First-principles data

According to HSE06, Tl3NdAc2Te6 [C2/m] (remark: 4f levels left out) has a theoretical bandgap energy of 1.45 eV.